r2SCAN+rVV10//rev-vdW-DF2 gives CH3N(C)CH2* on Ru(0001) (remark: the same calculation in rev-vdW-DF2 missed its lab check) a ΔE_f (vs. CH4(g), NH3(g), H2(g)) of 2.76 eV.